Within PBEsol, rhombohedral AgPdSn6 [R-3, rhombohedral] is found to have a near-Fermi-level density of states (DOS, window half-width ≈ 0.2 eV) of 0.455 states/eV per atom.
tetragonal PdSb2U [P4/nmm, tetragonal] was studied in MS-PBEl (remark: doubtful: the cells may be in different spin or electronic states, so their differences needn't come from the stated change), where its near-Fermi-level density of states (DOS, window half-width ≈ 0.4 eV) equals 1.675 states/eV per atom and its maximum site-projected spin moment equals 1.927 μ_B.